crystal  symmetry  theory  remark  net magnetic moment [μB/atom]
NaSCN (sodium thiocyanate)  Pmn2_1  r2SCAN  -  0.00
LiInGe2Se4  C2/m  r2SCAN+rVV10  -  0.00
HfSiSe (hafnium silicon selenide)  P4/nmm  r2SCAN+rVV10  -  0.00
perovskite potassium magnesium fluoride  -  r2SCAN+rVV10  -  0.00
Ca3Mg4Si4  Immm  r2SCAN  -  0.00
LiScIn2F6  Fm-3m  r2SCAN+rVV10  -  0.00
NaMnZnGe2  P4/nmm  r2SCAN  -  0.00
MnPtI6  R-3  r2SCAN+U  -  0.00
CuNiMn2O6  R3  r2SCAN+U  -  0.30
CaRh6SiP3  P-6m2  r2SCAN  -  0.00
Cs2KAsCl6  Fm-3m  r2SCAN+rVV10  -  0.00
Sb4O5Br2  P21/c  r2SCAN  -  0.00
NaY3SiS7  P63  r2SCAN  -  0.00
Li2SiF6 (lithium hexafluorosilicate)  Immm  r2SCAN+rVV10  -  0.00
Li2CrO3  Fddd  r2SCAN+U  -  0.00
chalcopyrite LiGaTe2  I-42d  r2SCAN  -  0.00
W9Al2Si  P-3c1  r2SCAN  -  0.00
Cs4PdAu2H12  P4/mmm  r2SCAN+rVV10  -  0.00
Li3BeAsS  P4/nmm  r2SCAN  -  0.00
LiNb2O4  Pmma  r2SCAN  the magnetic order is undecided  0.00
ScOsP  Pnma  r2SCAN  -  0.00
TaNiP2  P6_3/mmc  r2SCAN  -  0.00
Bi2S3 (bismuth sulfide)  P-3m1  r2SCAN+D4  -  0.00
Heusler Ru2NbGa  Fm-3m  r2SCAN  -  0.00
LuHCl2  R3m  r2SCAN+rVV10  -  0.00
ZnAl2Se4 (zinc aluminum selenide)  Fd-3m  r2SCAN  -  0.00
Sc3Ir2Si3  Cmcm  r2SCAN  -  0.00
TiRh5Ir4  P4/mmm  r2SCAN  -  0.00
BaSi2O4(OH)2·2H2O  P21/c  r2SCAN  -  0.00
BaHSBr  P63mc  r2SCAN+rVV10  -  0.00
SrMn2P2  P-3m1  r2SCAN+rVV10  -  0.00
Pt2SnSb  P-6m2  r2SCAN  -  0.00